Within r2SCAN, the (001) surface plane of LiSrAs (Pnma, No. 62) is found to have a surface energy of 0.74 J/m².
Within r2SCAN, the (110) surface plane of La3Sn (Pm-3m, No. 221) is found to have a surface energy of 0.93 J/m².